Calculated properties

- amorphous HfO2 with 6.7 OH per nm², butanoic acid adsorbed, 1.19 nm² cell: r2SCAN+rVV10 (remark: one patch of a glass that a learned potential made) d(O_ads–Hf_surf), shortest 2.34 Å, d(H_ads–O_surf), shortest 1.56 Å, maximum adsorption-induced O–H bond stretching in the molecule 6 %, net Bader charge of the adsorbed molecule -0.04 e